r2SCAN predicts that Si substituting for Al at the Σ3 (111)[1-10] symmetric tilt grain boundary in NiAl with the CsCl structure (substitutional at the most compressed Al site, one solute per 0.57 nm²) (remark: not checked against measurements) has a segregation energy from a substitutional site in bulk NiAl (negative if bound) of -0.17 eV.